DFT results

Task: estimate the r2SCAN meta-GGA result for Mo on the Si site at the (113) twin boundary in C54 TiSi2 (substituting on the most compressed Si site, one solute atom per 0.72 nm², with a the shortest axis and c the longest) (remark: not checked against measurements).
Answer: segregation energy from a substitutional site in bulk TiSi2 (negative if bound) -0.31 eV